{"compound": "Si at the Σ5 (310)[001] symmetric tilt grain boundary of Cu (fcc)", "system": "substituting for Cu, 1.24 solute atoms per nm²", "method": "r2SCAN", "closest Si-Cu approach [Å]": 2.38, "Si solute Bader net charge [e]": 0.10, "segregation-induced normal expansion of the grain boundary, relative to the undecorated boundary [Å]": 0.01}